CdPb$_{2}$Se$_{3}$ (space group No. 164) by DFT-HSE06 → calculated E$_{g}$^dir 1.021 eV, orientationally averaged effective hole mass (harmonic average) 0.372 m_0, shear modulus (VRH average) 22.13 GPa, VRH Young's modulus 58.69 GPa, C11 83.07 GPa, C12 43.85 GPa
Hg$_{3}$PbSe$_{4}$ (space group No. 215) by DFT-r2SCAN → crystallographic density D$_{x}$ 7.298 g/cc, average nearest-neighbor distance 2.725 Å, a 6.349 Å, avg. distance from Hg to its 4 NNs 2.698 Å, avg. distance from Pb to its 4 NNs 2.917 Å